First-principles data

SiZr<sub>2</sub>TiO<sub>8</sub> in C2/m by r2SCAN → m<sub>e</sub>* 1.08 m_0
GeTi<sub>3</sub>O<sub>8</sub> in P312, uniaxial strain ∥ [0001]: -1.5% by PET-OMat-S+D3(BJ) (machine-learned potential) → average volume per atom 22.0 A^3/atom